{"compound": "SnSbTe2", "space_group": "R-3m", "system": "no spin", "method": "r2SCAN", "E_f [eV per atom]": -0.12}
{"compound": "RbYTe2", "space_group": "P6_3/mmc", "method": "r²SCAN+rVV10", "E_f [eV per atom]": -1.66}